DFT results

Sm2Cu2Tl in Cmmm by r²SCAN (remark: 4f moments left out) => total magnetic moment per atom 0.00 Bohr magnetons per atom
PaBaO3 in Pm-3m by r²SCAN => total magnetic moment per atom 0.00 Bohr magnetons per atom
ordered Hf0.5Ti0.5O2 in Cmmm by HSE => total magnetic moment per atom 0.00 Bohr magnetons per atom
Ba16Co15CrO48 in P-1 by r²SCAN+U (remark: the magnetic order is undecided) => total magnetic moment per atom 0.01 Bohr magnetons per atom
Ga26HfAs27 in F-43m by r²SCAN => total magnetic moment per atom 0.02 Bohr magnetons per atom
Ta4Ba5O15 in P-3m1 by LDA => total magnetic moment per atom 0.00 Bohr magnetons per atom
ordered Hf0.5Zr0.5N in R-3m by LDA => total magnetic moment per atom 0.00 Bohr magnetons per atom
ZrHf4C4 in Cm by r²SCAN => total magnetic moment per atom 0.00 Bohr magnetons per atom
TaHfSe in P4/nmm by r²SCAN => total magnetic moment per atom 0.00 Bohr magnetons per atom
Al6PdMg in P4/mmm by r²SCAN => total magnetic moment per atom 0.00 Bohr magnetons per atom
Nb2CF2 in P-3m1 by r²SCAN => total magnetic moment per atom 0.00 Bohr magnetons per atom
AuMgSm in P-62m by r²SCAN (remark: 4f moments left out) => total magnetic moment per atom 0.00 Bohr magnetons per atom
HfSc4N4 in I4/m by LDA => total magnetic moment per atom 0.00 Bohr magnetons per atom
magnesium orthovanadate in R-3m by r²SCAN => total magnetic moment per atom 0.00 Bohr magnetons per atom
BiGdSr in P4/nmm by r²SCAN+rVV10 (remark: the magnetic order is undecided) => total magnetic moment per atom 2.88 Bohr magnetons per atom
GaPdBa2 in R3m by optB86b-vdW => total magnetic moment per atom 0.00 Bohr magnetons per atom
NaLaOsH6 in F-43m by r²SCAN => total magnetic moment per atom 0.00 Bohr magnetons per atom
scheelite-type rubidium perrhenate by r²SCAN+rVV10 => total magnetic moment per atom 0.00 Bohr magnetons per atom
Ba7GeTa16O48 in P31m by GGA-PBEsol => total magnetic moment per atom 0.00 Bohr magnetons per atom
LaRuSi3 in I4mm by r²SCAN+rVV10 => total magnetic moment per atom 0.00 Bohr magnetons per atom
SnTi12Pb7O32 in Cm by HSE06+D3 => total magnetic moment per atom 0.00 Bohr magnetons per atom
Cu4Hf3Ge2 in P-62m by r²SCAN => total magnetic moment per atom 0.00 Bohr magnetons per atom
TiP2S6 in Fdd2 by r²SCAN => total magnetic moment per atom 0.00 Bohr magnetons per atom
Cu9Al27As18Se17S in Pmm2 by r²SCANh => total magnetic moment per atom 0.00 Bohr magnetons per atom